crystal, case, functional, remark, result
a-In–Ga–Zn–O with cation ratio In:Ga:Zn = 3:2:1, "12 Zn atoms, defect-free, quenched sample 3", HSE06 on r2SCAN geometries, such values missed their lab check; a learned potential made the glass, mean size of the quadrupole coupling C_Q of ⁶⁷Zn (over all) 21.7 MHz; mean size of the quadrupole coupling C_Q of ⁶⁷Zn (over the 9 bonded to 4 O) 24.2 MHz; mean size of the quadrupole coupling C_Q of ⁶⁷Zn (over the 3 bonded to 5 O) 14.1 MHz
amorphous In-Ga-Zn oxide (In:Ga:Zn = 3:1:1), "14 Zn atoms, defect-free, quenched sample 7", HSE06 on r2SCAN geometries, such values missed their lab check; a learned potential made the glass, mean size of the quadrupole coupling C_Q of ⁶⁷Zn (over all) 23.0 MHz; mean size of the quadrupole coupling C_Q of ⁶⁷Zn (over the 11 bonded to 4 O) 22.9 MHz; mean size of the quadrupole coupling C_Q of ⁶⁷Zn (over the 3 bonded to 5 O) 23.3 MHz